* Li2SrCaH6 (space group Fm-3m): r2SCAN+rVV10 density 2.42 g cm⁻³, E_hull (compound itself excluded from the hull) 21 meV atom⁻¹, crystal binding energy relative to isolated atoms 2.74 eV atom⁻¹